| Formula | Symmetry | Case | Theory | Result |
|---|---|---|---|---|
| MgPt5Be4 | P4/mmm, No. 123 | - | r2SCAN | cell volume per atom 12 Å^3/atom |
| HgSnTeO6 | P-31c | - | r2SCAN | net magnetization 0.0 μ_B/atom |
| AgZn2GaO4 | I-42m, No. 121 | - | r2SCAN | B_0 136 GPa |
| In3AsSe6 | P-1, No. 2 | - | AMSET without the carriers' screening of phonons (r2SCAN's bands fitted to HSE06's, with spin-orbit coupling) | POP share of the total electron scattering rate at 600 K (pure crystal) 98 %; n-type power factor anisotropy at 600 K (AMSET, best-axis peak over worst-axis value at the same doping) 2.5; maximum n-type power factor along the best axis at 600 K (AMSET) 10.2 μW/(cm K²); electrical conductivity σ calculated with AMSET for 10¹⁹ cm⁻³ electron doping at 600 K 48 S/cm; μ_e (n = 10¹⁹ cm⁻³, 600 K, AMSET) 30 cm2/V·s |
| Nb2O3 | C2/c | - | r2SCANh | cell volume per atom 11 Å^3/atom |
| InSbSe | Pnma | - | rev-vdW-DF2 | ΔH_f -0.3 eV/atom |
| Ruddlesden-Popper Ba2ZrO4 | I4/mmm | temperature: 300 | HSE06 | κ_L,c (300 K, BTE, HSE06) 2.65 W/mK |
| Y3Au7Si4 | Immm | - | r2SCAN, from the optical spectrum | ħω_p (Drude) 3.22 eV |